First-principles data

With r2SCAN meta-GGA, we obtain for Li2PtP (R3m) a mean Bader charge (Li) of 0.86 e, a mean Bader charge (Pt) of -1.13 e and a mean Bader charge (P) of -0.60 e. With r2SCAN meta-GGA, we obtain for Nb12PdIn3 (Pmmm) an electrons per atom (filled shells, Nb 4d) of 4.2, a band centre from the Fermi level (filled shells, Nb 4d) of -1.86 eV, an electrons per atom (filled shells, Pd 4d) of 9.0, a band centre from the Fermi level (filled shells, Pd 4d) of -4.04 eV, an electrons per atom (filled shells, In 5s) of 1.0 and a band centre from the Fermi level (filled shells, In 5s) of -6.57 eV. Calculations on CaNiSi2 (Cmcm) with r2SCAN meta-GGA yield a unscreened plasma energy of free electrons of 5.04 eV, a least unscreened plasma energy over polarisations of 4.09 eV, a lowest plasmon of 16.01 eV, a plasmonic quality −ε1/ε2 at 633 nm of 0.06, a sunlight absorbed by an opaque piece of 45 % and a daylight through a 10 nm film of 41 %. With r2SCAN meta-GGA, we obtain for Ca3Mg2Sn4 (C2/m) a field gradient Vzz (Mg) of 0.43 ×10²¹ V/m², a field gradient's asymmetry (Mg) of 0.96, a quadrupole coupling size (Mg) of 2.08 MHz and a highest NQR line (Mg) of 0.554 MHz.